First-principles data

Task: estimate the ωB97M-V//ωB97X-D3(BJ) result for the gas-phase electron-impact dissociative ionization MnBr2 + e⁻ → Br⁺ + MnBr + 2e⁻ (remark: not checked against measurements).
Answer: thermochemical threshold energy at 0 K 15.65 eV

Q: What does optB88-vdW//rev-vdW-DF2 give for NH2* dissociation to NH* + H* at the (111) surface of platinum (remark: not checked against measurements)?
A: The reaction energy (each species adsorbed separately) is -0.01 eV.